At the SevenNet-0+D3(BJ) (machine-learned potential) level, tetragonal AlGaO₆W in P-42₁m, No. 113 shows an elastic stiffness coefficient c44 of 93.44 GPa.
When WO3 (P21/c) is measured, the band gap is 2.76 eV. According to LAK, monoclinic tungsten trioxide in P2₁/c, No. 14 has a calculated energy band gap of 1.92 eV.
At the r²SCAN level, La2FeScO6 in P4/mmm shows a net spin moment of 0.43 μ_B/atom.
According to GGA-PBEsol, orthorhombic Cd₂F₆Zn in Immm, No. 71 (at 6 GPa) has a calculated E_g (direct) of 3.227 eV.
According to LDA, rhombohedral GaHgO₆Sn₂ in R3, No. 146 has a D(E) averaged from about 0.2 eV below to about 0.2 eV above E_F of 0.115 states/eV per atom.
At the GGA-PBEsol level, corundum-type titanium(III) oxide (under biaxial strain of +0.5% in the (10-10) plane) shows an energy difference ΔE with respect to the unstrained lattice of 0.547 meV/atom and a mean in-plane stress (negative in compression) of 1.716 GPa.
At the rev-vdW-DF2 level, trigonal Se₆TiZr₂ in P-3m1, No. 164 shows a mean atomic volume of 23.8 Å³ per atom.
At the LDA level, hexagonal BCV in P-6m2, No. 187 (under biaxial strain of +2.4% in the (11-20) plane) shows a D(E) averaged from about 0.2 eV below to about 0.2 eV above E_F of 0.616 states/eV per atom, an avg. Fermi velocity v_F of 4.003 10⁵ m/s, an energy difference ΔE with respect to the unstrained lattice of 10.02 meV/atom and a mean in-plane stress (negative in compression) of 9.578 GPa.
At the GGA-PBEsol level, trigonal Mo₄SeTe₇ in P3m1, No. 156 (uniaxial strain ε = +1% along [1-100]) shows a calculated energy band gap of 0.37 eV.
According to LDA, cubic Ag₃V in Pm-3m, No. 221 (under uniaxial strain of +1% in the [111] direction, other dimensions fixed) has a net spin moment of 0.84 μ_B/atom.
According to GGA-PBEsol, trigonal N₂SZr₂ in P-3m1, No. 164 (under biaxial strain of +1.2% in the (11-20) plane) has a min. optical phonon freq. at Γ (imag. as negative) of 157.3 cm-1.
According to SevenNet-l3i5 (machine-learned potential), hexagonal Al₂AuCuO₄ in P-6m2, No. 187 (remark: without LO-TO splitting) has a highest Γ-point phonon frequency of 706 cm-1.
At the GGA-PBEsol level, triclinic GeS₃SeSi in P1, No. 1 shows an E_form of -0.46 eV atom⁻¹.
At the PET-OMat-S (machine-learned potential) level, orthorhombic Hf₃N₈Nb₅ in Pmm2, No. 25 shows an E_form of -1.34 eV atom⁻¹.
At the MACE-MPA-0 (machine-learned potential) level, tetragonal AlCe₂O₆Ru in P4/mmm, No. 123 shows an elastic stiffness coefficient c44 of 46.31 GPa, an isotropic Poisson ratio (VRH) of 0.350, a longitudinal acoustic velocity (polycrystalline average) of 6.270 km/s, a polycrystalline shear wave velocity of 3.012 km/s and a θ_D^el of 445.7 K.
According to r²SCAN, orthorhombic GeSi₃ in Pmn2₁, No. 31 has a min. optical phonon freq. at Γ (imag. as negative) of 102.9 cm-1.
According to PBE0, SrMg2N2 in P-3m1 (-3.6% biaxial strain in the (0001) plane, other dimensions held) has a calculated E_g (direct) of 3.799 eV.
According to GGA-PBEsol, orthorhombic Al₃As₂P in Cmc2₁, No. 36 (uniaxial strain ε = -1.5% along [010]) has a m_e* of 0.31 m0.
According to GGA-PBE, a sheet of W2Se3Te (-2% biaxial strain in its plane) (remark: doubtful) has an electron affinity χ of 3.69 eV.
At the GGA-PBEsol level, tetragonal O₉SnSr₃Ti₂ in P4/mmm, No. 123 (uniaxial strain ε = -0.8% along [001]) shows a mean atomic volume of 12.3 Å³ per atom.
At the LDA level, Ge9Si in I-4m2 shows a G_H of 53.19 GPa, a Hill-averaged Young's modulus of 129.1 GPa, an elastic stiffness coefficient c11 of 154.0 GPa, an elastic stiffness coefficient c12 of 21.57 GPa and an elastic stiffness coefficient c13 of 49.64 GPa.
In experiments on MgO (rock-salt, Fm-3m), the band gap is 8.0 eV (approximate value). At the GW (G0W0 from LDA) level, B4 magnesium oxide shows a calculated E_g (direct) of 6.121 eV.
At the GGA-PBE level, monoclinic CoIr₂RuSi₈ in P2/m, No. 10 shows a ⟨d⟩ from the Ir site to its 8 NNs of 2.474 angstrom.
At the PBE+D3(BJ) level, hexagonal AlB₂N₃ in P6₃/mmc, No. 194 shows a cell parameter a of 2.763 angstrom, a lattice constant c of 20.41 angstrom, a ρ of 2.232 g/cm³, an average nearest-neighbour interatomic distance of 1.595 angstrom, a minimum distance from Al to its nearest neighbors of 1.595 angstrom and a maximum distance from Al to its first-shell neighbors of 1.595 angstrom.